Calculated properties

| formula | system | theory | remark | mean Rh-O nearest-neighbour distance for bonds between added atoms and the substrate [Å] | mean adsorbate–surface bond length d(Rh–Rh) [Å] |
|---|---|---|---|---|---|
| Rh₂O₃-capped fcc Rh(111) with a thin, melt-quenched cap | layer of 45 atoms per nm², mean of 2 samples, 100 Å² surface cell | r2SCAN | a learned potential made the layer | 2.02 | 2.94 |